According to optB88-vdW, hexagonal Ge2Sb2Te5 (P-3m1) (-2% uniaxial strain along [11-20]) has a m_e* of 0.11 mₑ. According to LDA, Ca₂NH (dicalcium nitride hydride) (P6̄m2) (at a pressure of 6 GPa) has a m_e* of 5.13 mₑ. According to PBEsol, ScNbO4 (P-4m2) (on the lattice of YNbO4) (remark: doubtful) has a m_e* of 0.59 mₑ. According to r2SCAN+D3(BJ), demicheleite-(I) (BiSI) (Pnma) has a m_e* of 0.36 mₑ. According to TPSS, ScTaO₄ (scandium orthotantalate) (Pc) (at a pressure of 6 GPa) has a m_e* of 1.32 mₑ. According to PBEsol, Ba3Zr2SnO9 (Pmm2) (on the lattice of Ba3Ti2SnO9) has a m_e* of 0.49 mₑ. At the r²SCAN level, Ba4HfZrTi2O12 (Amm2) (+2% biaxial strain in the (100) plane, other dimensions held) shows a m_e* of 0.88 mₑ. According to r²SCAN, ZrSnGeSi₃N₈ (R3m) (uniaxial strain ∥ [0001]: +1.2%) has a m_e* of 0.20 mₑ. According to PBEsol, Y2ScAlO6 (R-3) has a m_e* of 0.83 mₑ. At the optB86b-vdW+U level, Zn₂HfSnO₆ (R3) shows a m_e* of 0.29 mₑ. According to rev-vdW-DF2, ordered PbS₀.₅Se₀.₂₅Te₀.₂₅ (Pm) (remark: doubtful) has a m_e* of 0.79 mₑ. At the PBEsol level, ordered Hf₀.₂₅Zr₀.₅Ti₀.₂₅O₂ (Pm) (biaxially strained by -2.25% in the (100) plane) (remark: doubtful) shows a m_e* of 3.32 mₑ. According to PBEsol, calcio-olivine (calcium orthosilicate) has a m_e* of 0.54 mₑ. At the PBE level, cubic perovskite lead metastannate shows a m_e* of 0.25 mₑ. According to PBEsol, Ba₂LaNbO₆ (C2/m) (biaxially strained by -0.75% in the (010) plane) has a m_e* of 0.77 mₑ. According to r²SCAN, NaLaHfTiO₆ (F4̄3m) (remark: doubtful) has a m_e* of 0.67 mₑ. According to r²SCAN, BaMgOS (Cmcm) has a m_e* of 0.51 mₑ. At the PBE level, ordered Sc₀.₈₇₅In₀.₁₂₅N (P2/m) (at a pressure of 12 GPa) (remark: doubtful) shows a m_e* of 0.24 mₑ. At the PBEsol level, LaCu₃S₃ (R3̄) shows a m_e* of 0.70 mₑ. According to r2SCAN+D3(BJ), moschelite (HgI) (I4/mmm) has a m_e* of 0.21 mₑ. At the PBEsol level, Ba₂ZrSnO₆ (Fm3̄m) (strained +3.6% in shear between [001] and [110]) (remark: doubtful) shows a m_e* of 0.46 mₑ. At the PBE level, SnSi₅C₆ (R3) shows a m_e* of 0.39 mₑ. At the rev-vdW-DF2 level, ordered Hf₀.₅Ti₀.₅O₂ (P4̄2₁m) (remark: doubtful) shows a m_e* of 4.06 mₑ. At the r²SCAN level, ordered Hf₀.₅Zr₀.₅Se₂ (P2₁/m) (uniaxial strain ∥ [100]: -2%) shows a m_e* of 0.40 mₑ.